Calculated properties

[RPBE//rev-vdW-DF2] decomposition of HF* to F* and H* on the (110) surface of Mo3Si, Si-terminated and precovered with 8.9 F per nm², cell cross-section 1.35 nm^2 (remark: not checked against measurements; the surface itself rearranges): energy of reaction with all species adsorbed separately = -0.33 eV
[HSE06-D3(BJ)//r2SCAN+rVV10] clean Ge(001)-(2×1) apart from the reaction site, reaction SH* → S* + H* (decomposition of an adsorbed fragment; the group's H moves to a surface Ge atom that is bonded to its site, and its S atom bonds to a surface Ge atom that is two bonds from its site) at neighbouring atoms of two dimers in one row (Ge-SH and Ge-H), periodic surface cell, 2.56 nm² (remark: not checked against measurements; a state with two lone dangling bonds may have a lower, spin-polarized form): E_rxn = 0.45 eV
[optB88-vdW//rev-vdW-DF2] the reaction HI* → H* + I* on Si-terminated NiSi2(111) precovered with 6.9 I per nm², 1.15 nm² cell (remark: not checked against measurements; an adsorbed state may be short-lived): energy of reaction with all species adsorbed separately = -0.84 eV
[RPBE//rev-vdW-DF2] the reaction Ir(C2H4)* → Ir* + C2H4* on Al/Ir-terminated IrAl(110) precovered with 5.9 AlCl per nm², 1.02 nm² cell (remark: this method puts whole depositions too far uphill; an adsorbed state may be short-lived): energy of reaction with all species adsorbed separately = 0.69 eV
[r2SCAN+rVV10//rev-vdW-DF2] reaction NiCp(NO)* + H* → Ni(NO)* + CpH* on Ni/Si-terminated NiSi(010) (axes b < a < c) (remark: this method puts whole depositions too far uphill): energy of reaction with all species adsorbed separately = -0.62 eV
[HSE06-D3(BJ)//r2SCAN+rVV10 with a CCSD(T) cluster correction] β-Si3N4(0001) (OH: 6.0 nm⁻², NH: 6.0 nm⁻²), etch step (*N)2(*NH)Si(OH) + HF(g) + NH3(g) → (*N)2SiF(OH)···*NH2 + NH3(g) (HF adding across the Si-N back bond (to *NH), with NH3 as the proton's relay), supercell cross-section 1.50 nm² (remark: not checked against measurements; the surface is metastable, as it has a lower form): ΔE_rxn with reactants and products at infinite separation = 0.53 eV, final-state energy relative to the separated reactants (products still adsorbed) = -0.15 eV, desorption energy of the gas-phase product = 0.68 eV
[rev-vdW-DF2] the reaction BC* → B* + C* on Al/Co-terminated CoAl(110) (remark: not checked against measurements): energy of reaction with all species adsorbed separately = -0.75 eV
[rev-vdW-DF2//r2SCAN+rVV10] fluorinated α-Al2O3(0001), with 10.2 F per nm², ligand transfer F* + AlCl(CH3)2 → CH3* + AlFCl(CH3), which hands CH3 to a top Al atom (originally bonded to 2 O and 2 F; already with 2 CH3 in place of as many F), 1.37 nm² cell (remark: not checked against measurements; a state may be metastable; the starting surface has a lower form): energy change of reaction at infinite separation of reactants and products, using the lowest-energy form of the surface found = 1.23 eV
[RPBE//rev-vdW-DF2] reaction Co(EtCp)2* → Co(EtCp)* + (EtCp)* on Co(0001) (remark: this method puts whole depositions too far uphill): energy of reaction with all species adsorbed separately = -0.89 eV
[RPBE//r2SCAN+rVV10] 3C-SiC(001)-2×1, otherwise covered with H, reaction CH3* + H* → CH2* + H2(g) (elimination from an adsorbed fragment; the group's H leaves with the other site's H) at the two atoms of one dimer (Si-CH3 and Si-H), periodic surface cell, 1.52 nm² (remark: not checked against measurements): reaction energy, final state = products on the surface before desorption = 3.17 eV
[optB88-vdW//rev-vdW-DF2] SiH3CH3(ads) → CH3(ads) + SiH3(ads) on Mo/Si-terminated t-MoSi2(110) (remark: not checked against measurements): energy of reaction with all species adsorbed separately = 0.45 eV
[RPBE//r2SCAN+rVV10] hydroxylated monoclinic HfO2(001), with 7.6 bridging OH per nm², reaction O-H* + Zr(NMe2)4 → O-Zr(NMe2)3* + HNMe2 (first ligand exchange), 1.06 nm² cell (remark: not checked against measurements): reaction energy with reactants and products at infinite separation = 0.03 eV, final-state energy with the by-product desorbed, referenced to the isolated reactants (best site found) = -0.43 eV, energy change on going from infinitely separated reactants to surface-bound products, before any desorb = 0.52 eV, desorption energy of the gas-phase product = -0.49 eV
[optB88-vdW//rev-vdW-DF2] the reaction CH2C(O)CHCC* + O* → CHC(O)CHCC* + OH* on Rh(100) (remark: not checked against measurements): energy of reaction with all species adsorbed separately = 0.36 eV
[RPBE//rev-vdW-DF2] SiClI2* → SiClI* + I* on the Sc/Si-terminated ScSi(010) surface (lattice constants c < a < b) (remark: not checked against measurements): energy of reaction with all species adsorbed separately = -1.14 eV
[r2SCAN on r2SCAN+rVV10 geometries] vitreous GeSe2, reaction Ge-Se + HF → Ge-F + H-Se of one molecule with one Ge-Se bond, single reaction site picked for a low TS: breaking bond 2.44 Å, first shell of attacked Ge 2 Se, first shell of leaving Se 2 Ge, angle at leaving atom 94° (remark: the same calculation in r2SCAN+rVV10 missed its lab check on reaction energies; a learned potential made the glass; the attacked bond doesn't fully break): E(product) − E(empty glass) − E(free molecule) = 0.18 eV
[r2SCAN+rVV10//rev-vdW-DF2] Ni(CO)(ads) → Ni(ads) + CO(ads) on NiAl(110), mixed Al/Ni termination, Al(CH3) precoverage 4.3 nm⁻², cell cross-section 0.94 nm^2 (remark: this method puts whole depositions too far uphill): energy of reaction with all species adsorbed separately = 0.72 eV